Computed values

[DFT-PBEsol] ScVAl2Sb2 (space group F222): density of states within about 0.4 eV of the Fermi level = 0.604 states/eV per atom
[DFT-r2SCAN] SnGe3Si2N8 (space group R3m), neutral vacancy on the N sublattice (V_N) (next to 2 Ge and 2 Si), 28-atom cell, μ_i = μ_i(pure element): defect formation energy = 3.83 eV
[DFT-PBEsol] ThSi2-type BaGe2, (110) face, slab thickness = 8.4 Å: mean distance to the nearest neighbour = 2.745 Å, distance between the film's outermost nuclei = 6.688 Å, shortest distance between two atoms = 2.413 Å
[DFT-r2SCAN] Na3Cl2Br (space group P-6m2), neutral Cl on the Br site (Cl_Br), 24-atom cell, μ_i = μ_i(pure element) (remark: doubtful: it includes the strain energy of another functional's geometry): defect formation energy = -0.34 eV
[DFT-r2SCAN] FeTe (space group Cmme), substitutional In on the Fe site (In_Fe), biaxial ε_∥ = -2.4% on (001), doping level 1/16 (remark: doubtful: it includes the strain energy of another functional's geometry): substitution energy = 1.21 eV
[DFT-r2SCAN] chalcopyrite CdGeAs2 (space group I-42d) (remark: doubtful: the gap is so narrow that the bands may be crossed or inverted): calculated band gap = 0.08 eV [experiment: band gap 0.53 eV (chalcopyrite, 298 K)]
[SCAN] Pb2SeS (space group P4/mmm): volume = 27.7 Å³ per atom
[rev-vdW-DF2] 2H-WSe2: calculated widest gap near the Fermi level = 0.942 eV, calculated gap between filled and empty levels = 0.942 eV [experiment: band gap 1.2 eV (layer-type)]
[PBE+D3(BJ)] Si2CGe (space group P3m1) (remark: doubtful): density of states within about 0.4 eV of the Fermi level = 0.120 states/eV per atom
[rev-vdW-DF2] SnGeSeTe (space group Pm), sheet, 2 layers (remark: doubtful): electron affinity = 3.66 eV
[DFT-PBEsol] cubic GeTe, (100) face, slab thickness = 6.0 Å (remark: doubtful: the cells may differ in a second way, such as a distortion that only some of them made, so their differences needn't come from the stated change): mean distance to the nearest neighbour = 2.703 Å, distance between the film's outermost nuclei = 3.063 Å, shortest distance between two atoms = 2.703 Å
[DFT-PBE] SrMn2O4 (space group C2/c): calculated widest gap near the Fermi level = 1.198 eV, calculated gap between filled and empty levels = 1.198 eV
[PBE+D3(BJ)] ordered Zr0.5Ti0.5Te2 (space group P2/m), isolated sheet, 1-layer-thick film: cleavage energy = 0.60 J/m²
[DFT-r2SCAN] CoNiGeSi3 (space group R3m), substitutional Mn on the Ni site (Mn_Ni), 1 out of 4 (remark: doubtful: it includes the strain energy of another functional's geometry): substitution energy = 1.18 eV
[DFT-PBE] TaSiAs (space group P4/nmm), neutral As on the Si site (As_Si), calculated in a cell of 24 atoms: density of states within about 0.4 eV of the Fermi level = 0.254 states/eV per atom
[PBE0@PBE] MgZn2Te3 (space group P3m1): calculated widest gap near the Fermi level = 2.964 eV, calculated gap between filled and empty levels = 2.964 eV
[MACE-MPA-0 (machine-learned potential)] PtNiAl2 (space group Pmmm), (110) face, slab thickness = 8.5 Å: surface energy = 1.22 J/m²
[DFT (LDA)] CaCuP (space group P63/mmc) (remark: doubtful: the average over energy may be far from the value at the Fermi level itself, and can even change the other way): density of states within about 0.4 eV of the Fermi level = 0.210 states/eV per atom
[DFT-r2SCAN] Cd3SSeTe (space group P3m1): lattice constant a = 4.380 Å, lattice constant c = 10.75 Å
[PBEsol+U] TiSi4C5 (space group R3m), N substituting for C (site 4 of 5), 6.67% N (remark: doubtful): net spin moment of the cell = 1 μB, largest spin moment on one atom = 0.180 μB
[LAK] BiSbSe3, isolated sheet: electron affinity = 4.69 eV
[DFT-PBE] GeSi3 (space group Cmcm), (001) surface, 7.8 Å film, hydrogen-capped: surface energy relative to the bulk and H2 molecules = 0.167 J/m²
[DFT (LDA)] LaPdGa3 (space group I-4m2), (100) face, slab thickness = 8.5 Å: surface energy = 1.29 J/m²
[PET-OMat-S (machine-learned potential)] Ge2SiC (space group Pmn21): volume = 15.6 Å³ per atom
[DFT-PBE] KSrCO3F (space group P-6m2), (11-20) face, slab thickness = 7.8 Å: electron affinity = 1.84 eV
[SevenNet-l3i5 (machine-learned potential)] HfTaSi (space group Fmmm), (110) surface, 4.5 Å film: surface energy = 2.05 J/m²
[MACE-MPA-0 (machine-learned potential)] R-Nb2O5 (space group C2/m), (100) surface, 6.4 Å film: surface energy = 0.71 J/m²
[DFT-PBE] MoN (space group P63/mmc): lattice constant a = 2.861 Å, lattice constant c = 11.40 Å
[PBE+D3(BJ)] W2Mo2S7Se (space group Cm): lattice constant a = 25.01 Å, lattice constant b = 3.167 Å, lattice constant c = 5.484 Å
[DFT-PBEsol] InGaAl4P4As2 (space group C2), neutral Al-on-Ga antisite, 48-atom cell, from the pure elements: defect formation energy = -0.34 eV
[DFT-PBE] Ti2P (space group P-62m), neutral Ti on the P site (Ti_P) (site 1 of 2), calculated in a cell of 27 atoms: mean outward shift of the defect site's first shell of neighbours = 0.083 Å, largest shift of a host atom = 0.316 Å
[DFT-PBE] SnSi5 (space group P31m), neutral Si on the Sn site (Si_Sn), calculated in a cell of 36 atoms: mean outward shift of the defect site's first shell of neighbours = -0.173 Å, largest shift of a host atom = 0.188 Å